Calculations on monoclinic Pd₃Co₅Si₈ in #8 (ε_[100] = +3%, uniaxial) with MACE-MPA-0 (machine-learned potential) yield an energy relative to the unstrained cell of 3.639 meV/atom and a uniaxial stress, positive in tension of 3.253 GPa.
Calculations on tetragonal Na₂TaNbO₆ in #123 ((001) biaxial strain, ε = -1%) with PET-OMat-S (machine-learned potential) yield an energy relative to the unstrained cell of 3.761 meV/atom and a mean in-plane stress, positive in tension of -4.852 GPa.